Simulation summary

At the HSEsol level, the (001) facet of Sr2SnS3 in C2/c (15.9 Å thick layer) shows an ionization energy of 3.92 eV.

According to r2SCAN+rVV10, the (110) facet of Rb5Cl4I in I4/mmm (10.1 Å thick layer) has an ionization energy of 5.76 eV.